[r2SCAN+rVV10 with HSE06 band edges] ScPSe3S in P-1, S_Se, Wyckoff 2i, x = 0.12, y = 0.54, z = 0.79, growth conditions giving the defect its lowest formation energy: formation energy E_f of the defect with charge 0 for a Fermi level at the top of the valence band = 0.01 eV, formation energy E_f of the defect with charge -2 for a Fermi level at the top of the valence band = 4.61 eV
[r2SCAN with HSE06 band edges] BeSiP2 in I-42d, V_Be, growth conditions giving the lowest defect formation energy (remark: further charges may be stable): formation energy E_f of the defect with charge +2 for a Fermi level at the top of the valence band = 1.90 eV, formation energy E_f of the defect with charge +1 for a Fermi level at the top of the valence band = 2.64 eV, formation energy E_f of the defect with charge -2 for a Fermi level at the top of the valence band = 4.28 eV
[r2SCAN with HSE06 band edges] NdEr3S6 in P21/m, H_i, growth conditions giving the lowest defect formation energy: formation energy E_f of the defect with charge +1 for a Fermi level at the top of the valence band = 0.21 eV, formation energy E_f of the defect with charge -1 for a Fermi level at the top of the valence band = 3.05 eV
[r2SCAN with HSE06 band edges] Ca6GaN5 in P63/mcm, O_N, Wyckoff 4d, x = 1/3, y = 2/3, z = 0, chemical potentials most favourable to this defect: formation energy E_f of the defect with charge +1 for a Fermi level at the top of the valence band = -1.35 eV, formation energy E_f of the defect with charge 0 for a Fermi level at the top of the valence band = 0.25 eV
[r2SCAN+rVV10 with HSE06 band edges] ordered Cd0.5Zn0.5Te in I-42d, V_Cd, growth conditions giving the lowest defect formation energy: formation energy E_f of the defect with charge +2 for a Fermi level at the top of the valence band = 1.85 eV, formation energy E_f of the defect with charge -1 for a Fermi level at the top of the valence band = 2.02 eV, formation energy E_f of the defect with charge -2 for a Fermi level at the top of the valence band = 2.63 eV
[r2SCAN with HSE06 band edges] Sr2Bi2O7 in Imma, H_i, host decomposition products as atomic reservoirs: formation energy E_f of the defect with charge +1 for a Fermi level at the top of the valence band = -1.40 eV, formation energy E_f of the defect with charge 0 for a Fermi level at the top of the valence band = 0.25 eV
[r2SCAN with HSE06 band edges] beta-Ga2O3 in C2/m, Sn on Ga's site, site 4i at 0.34 0 0.19, in the growth that favours it most: formation energy E_f of the defect with charge +1 for a Fermi level at the top of the valence band = -2.84 eV, formation energy E_f of the defect with charge 0 for a Fermi level at the top of the valence band = 1.30 eV
[r2SCAN with HSE06 band edges] BaSr2AlO4F in I4/mcm, V_Al, growth conditions giving the lowest defect formation energy: formation energy E_f of the defect with charge -3 for a Fermi level at the top of the valence band = 9.64 eV
[r2SCAN with HSE06 band edges] SrMg3TiN4 in I41/a, substitutional vanadium impurity at the Mg site, at (0.02, 0.41, 0.06), Wyckoff 16f, defect E_form minimized over allowed chemical potentials: formation energy E_f of the defect with charge +3 for a Fermi level at the top of the valence band = -4.88 eV, formation energy E_f of the defect with charge +2 for a Fermi level at the top of the valence band = -3.16 eV, formation energy E_f of the defect with charge +1 for a Fermi level at the top of the valence band = -1.15 eV, formation energy E_f of the defect with charge 0 for a Fermi level at the top of the valence band = 1.80 eV, formation energy E_f of the defect with charge -1 for a Fermi level at the top of the valence band = 4.95 eV, formation energy E_f of the defect with charge -2 for a Fermi level at the top of the valence band = 8.49 eV
[r2SCAN+rVV10 with HSE06 band edges] CsErCdTe3 in Cmcm, Cs_Cd, growth conditions giving the lowest defect formation energy: formation energy E_f of the defect with charge +1 for a Fermi level at the top of the valence band = 2.33 eV, formation energy E_f of the defect with charge 0 for a Fermi level at the top of the valence band = 2.75 eV
[r2SCAN with HSE06 band edges] MgSi2B12 in Pnma, In_Si, 4c site (0.08, 0.25, 0.87), most favorable growth conditions for this defect (remark: further charges may be stable): formation energy E_f of the defect with charge 0 for a Fermi level at the top of the valence band = 3.10 eV, formation energy E_f of the defect with charge -1 for a Fermi level at the top of the valence band = 4.59 eV
[r2SCAN+rVV10 with HSE06 band edges] BaMg5Bi4 in P-3m1, V_Ba, growth conditions giving the lowest defect formation energy: formation energy E_f of the defect with charge 0 for a Fermi level at the top of the valence band = 1.22 eV, formation energy E_f of the defect with charge -1 for a Fermi level at the top of the valence band = 1.22 eV, formation energy E_f of the defect with charge -2 for a Fermi level at the top of the valence band = 1.25 eV